Computed values

crystal & symmetry & functional & incompressibility [GPa] \\
\hline
Os4Ga & I4/m, No. 87 & PET-MAD-S 1.6 (machine-learned potential) & 322 \\